Computed values

Within HSE06, Irᵢ in β-Si₃N₄ (lowest formation energy configuration for each q) (remark: the supercell may bias an open shell's anisotropy; not checked against measurements) is found to have a lowest principal value of the elastic dipole (positive if it expands the crystal) (charge 0) of 4.3 eV, a middle principal value of the elastic dipole (positive if it expands the crystal) (charge 0) of 6.5 eV and a highest principal value of the elastic dipole (positive if it expands the crystal) (charge 0) of 10.6 eV.
Within HSE06, a B_{Al}-C_{N} pair in wurtzite AlN [No. 186] (lowest formation energy configuration for each q) (remark: not checked against measurements) is found to have a lowest principal value of the elastic dipole (positive if it expands the crystal) (charge 0) of -12.1 eV, a middle principal value of the elastic dipole (positive if it expands the crystal) (charge 0) of -7.5 eV and a highest principal value of the elastic dipole (positive if it expands the crystal) (charge 0) of -5.7 eV.